First-principles data

ordered Ta0.5Nb0.5 (Pmm2) by DFT-r2SCAN → DOS near EF (about ±0.2 eV) 1.383 states/eV per atom, VRH shear modulus G 46.02 GPa, E_VRH 127.6 GPa, Voigt-Reuss-Hill Poisson ratio ν_VRH 0.387, longitudinal sound velocity vl (polycrystalline) 4.445 km/s, aggregate shear-wave velocity VS 1.910 km/s
Cd5Zn2S6Se (R3m), -2% uniaxial strain along [0001] by DFT-PBEsol → atomic volume 23.5 Å3/atom
MoFeIrPb (R3m) by DFT-PBEsol → DOS near EF (about ±0.4 eV) 1.097 states/eV per atom, largest local magnetic moment (spin contribution) 2.704 μ_B
Cd4SnSe2Te3 (R3m) by PET-OMAD-S (machine-learned potential) → atomic volume 25.7 Å3/atom
In2GaAl2BAs6 (P1), P1 order with 60% unlike pairs by DFT-PBEsol → enthalpy of formation -0.15 eV atom⁻¹
In3S4 (Cmmm) by DFT-r2SCAN → bulk modulus K 60 GPa
Mn3Fe2Pt (P3m1) by DFT-HSE06 (remark: not the ground state) → magnetic moment 3.10 μ_B/atom
Li4CuCl5 (R3m) by B3LYP → calculated bandgap 4.00 eV
KBe4As3 (P4/mmm) by GW (G₀W₀@HSE06) → calculated Eg (direct) 1.828 eV
Zr2CoAu3 (P4mm), on the lattice of Zr2PdAu3 by mBEEF → magnetic moment 0.12 μ_B/atom
Fe4ZnGa3 (R-3m), -1.6% uniaxial strain along [1-100] by DFT-PBEsol → unit cell dimension c 19.85 Å, mass density 8.908 g/cm^3, average distance from each atom to its closest neighbor 2.450 Å, shortest Ga nearest-neighbour distance 2.448 Å, maximum first-shell bond length around gallium 2.492 Å, avg. transverse strain εT 0.542 %
ordered Sn0.125Si0.875 (I-42m) by DFT (LDA) (remark: without LO-TO splitting) → maximum zone-center phonon frequency (no LO-TO splitting) 509 cm⁻¹
Nb3ZrBi2P2 (P3m1) by DFT-PBEsol → atomic volume 19.7 Å3/atom
HgBH5 (C2/c) by DFT-PBEsol (remark: doubtful: two programs disagree under PBEsol) → calculated Eg (direct) 0.413 eV
MgIrNiGa (F-43m) by r2SCAN-L → calculated bandgap 0.00 eV
Sr2SnO4 (I4/mmm), at 15 GPa by DFT-r2SCAN → cell length a 3.927 Å, unit cell dimension c 12.31 Å, mass density 6.258 g/cm^3, average distance from each atom to its closest neighbor 2.085 Å, average nearest-neighbor distance at the 6-coordinate Sn site 1.989 Å [measured: Sr2SnO4 (K2MgF4 type, I4/mmm) at ambient pressure: a = 4.037, c = 12.53 Å]